According to DFT-PBEsol, Sn incorporated on the As sublattice (Sn_{As}) (5-fold site) in PdIrLaAs2 (space group No. 129) (1 in 16) (remark: doubtful: the differences between the cells may be largely numerical noise or rounding) has a density of states within about 0.4 eV of the Fermi level of 0.455 states/eV per atom.

At the DFT-r2SCAN level, a (100) slab of ordered InAs0.2Sb0.8 (space group No. 44) (9.1 Å film) shows a surface energy of 0.4 J/m2.

At the DFT-HSE06 level, a (110) slab of Co4RuZr5 (space group No. 123) (9.0 Å film) (remark: doubtful: it includes the strain energy of another functional's geometry) shows a surface energy of 2.2 J/m2.

According to DFT-HSE06, O substituting for N (next to 1 N) in BaWN3 (space group C2/m) (1 in 18) (remark: doubtful: it includes the strain energy of another functional's geometry) has a substitution energy of -0.6 eV.

At the BEEF-vdW level, Pt substituting for Cu in AuCuGa2O4 (space group P-6m2) (1 in 4) shows a substitution energy of 1.2 eV.

According to DFT-r2SCAN, H incorporated on the O sublattice (H_{O}) (3-fold site) in NiNaAsO4 (space group No. 148) (1 in 24) has a lattice constant a of 4.953 Å, a lattice constant c of 26.40 Å, a mean distance from the doped site to its nearest neighbour of 1.708 Å and a change in volume per atom of -0.062 %.

According to DFT-r2SCAN, a slab cut parallel to the (110) plane of Au2MnMg (about 9 Å thick, with Cd for the outermost Mg) (remark: doubtful) has a spin polarisation near the Fermi level of -18.03 %.

At the PET-OMAD-S (machine-learned potential) level, the (10-10) surface of La3RhAg2In3 (space group P-62m) (19.5 Å film) shows a surface energy of 0.8 J/m2.

According to DFT-r2SCAN, Bi6Y5La (space group No. 12) has a volume of 32 Å³/atom.

At the RS-DDH level, F incorporated on the O sublattice (F_{O}) (next to 1 Si) in Ti2HfSiO8 (space group No. 3) (1 in 16) shows a calculated widest gap near the Fermi level of 2.990 eV, a calculated gap between filled and empty levels of 1.320 eV, a net spin moment of the cell of 1 μB and a largest spin moment on one atom of 0.721 μB.

According to DFT-PBEsol, Hg substituting for Al in BeAl2SiN4 (space group I-42m) (1 in 16) has a substitution energy of 7.3 eV.

According to PET-OMAD-S+D3(BJ) (machine-learned potential), a (100) slab of AgNaN2O4 (space group No. 43) (9.6 Å film) has a surface energy of 0.3 J/m2.

At the MACE-MPA-0 (machine-learned potential) level, BiCaS2Br (space group No. 12) shows a shear modulus (Hill average) of 16.13 GPa, a Young's modulus (Hill average) of 40.85 GPa, a Poisson's ratio (Hill average) of 0.266, a longitudinal speed of sound in a polycrystal of 3.308 km/s, a transverse speed of sound in a polycrystal of 1.867 km/s and an elastic Debye temperature of 203.1 K.

According to PBEsol+D3(BJ), Cd incorporated on the Ga sublattice (Cd_{Ga}) (site 7 of 7) in Ga7P2As3Sb2 (space group No. 1) (1 in 14) (remark: doubtful) has a net spin moment of the cell of 0.158 μB and a largest spin moment on one atom of 0.024 μB.

At the DFT-r2SCAN level, a neutral W monovacancy (V_{W}) (site 2 of 2) in Ti2WSiC4 (space group No. 6) (32-atom cell, from the pure elements) shows a defect formation energy of 3.3 eV.

At the DFT-PBEsol level, ordered Cu2MgSi0.5Ge0.5Se2S2 (space group No. 38) shows a volume of 20 Å³/atom.

At the DFT-PBEsol level, Ca substituting for K in K2NaRhH6 (space group P-3m1) (1 in 12) (remark: doubtful) shows a net spin moment of the cell of 0.332 μB and a largest spin moment on one atom of 0.022 μB.

According to MS-PBEl, the (010) surface of Ta5Rh (space group Cmmm) (6.8 Å film) (remark: doubtful: it includes the strain energy of another functional's geometry) has a surface energy of 2.9 J/m2.

At the MACE-MPA-0 (machine-learned potential) level, As incorporated on the Mn sublattice (As_{Mn}) in Heusler Co2MnSi (space group No. 225) (1 in 8) shows a substitution energy of 1.1 eV.

According to DFT-r2SCAN, a (001) slab of TeSe (space group No. 19) (11.0 Å film) (remark: doubtful) has a work function of 4.9 eV.

At the MACE-MPA-0 (machine-learned potential) level, Ni substituting for Al (site 1 of 3) in AgAl5 (space group P-3m1) (1 in 20) shows a substitution energy of -0.6 eV.

Experimentally, undoped SiC (3C, F-43m) has a band gap of 2.23 eV (298 K, indirect). According to AM05, Br incorporated on the C sublattice (Br_{C}) in 3C-SiC (space group No. 216) (12.5% Br) has a calculated widest gap near the Fermi level of 1.049 eV and a calculated gap between filled and empty levels of 0.000 eV.

According to optPBE-vdW, a (11-20) slab of AgAu2RhMg4 (space group No. 166) (11.3 Å film) has a density of states within about 0.2 eV of the Fermi level of 0.372 states/eV per atom.

At the Stillinger-Weber (force field) level, Hg2CdS3 (space group No. 36) shows a shear modulus (Hill average) of 29.35 GPa, a Young's modulus (Hill average) of 76.66 GPa, a Poisson's ratio (Hill average) of 0.306, a longitudinal speed of sound in a polycrystal of 3.947 km/s, a transverse speed of sound in a polycrystal of 2.086 km/s and an elastic Debye temperature of 237.4 K.

At the LAK level, a (100) slab of Ag2SiS3 (space group No. 36) (11.4 Å film) shows an ionization energy of 6.0 eV.

According to DFT-r2SCAN, P incorporated on the C sublattice (P_{C}) (site 2 of 2) in W4C3 (space group No. 139) (1 in 15) has a density of states within about 0.4 eV of the Fermi level of 0.410 states/eV per atom.

According to DFT-PBEsol, the (100) surface of Pt2AuGa2 (space group P4/mbm) (11.1 Å film) has a density of states within about 0.2 eV of the Fermi level of 0.301 states/eV per atom.

According to DFT-PBEsol, a (100) slab of PtY5Se4 (space group No. 139) (4.0 Å film) has a work function of 3.3 eV.

According to DFT-r2SCAN, CuFeHf2 (space group No. 123) (remark: without LO-TO splitting) has a top optical phonon of 198 cm-1.

According to DFT-PBEsol, a neutral Zr-on-Hf antisite (Zr_{Hf}) in IrZr3Hf3Sb2 (space group No. 157) (27-atom cell) has a density of states within about 0.4 eV of the Fermi level of 0.743 states/eV per atom.

According to DFT-PBEsol, Sc incorporated on the In sublattice (Sc_{In}) in InTe (space group No. 225) (1 in 16) has a density of states within about 0.4 eV of the Fermi level of 0.432 states/eV per atom.

At the HSEsol level, In3YTe4 (space group No. 166) shows a density of states within about 0.4 eV of the Fermi level of 0.222 states/eV per atom.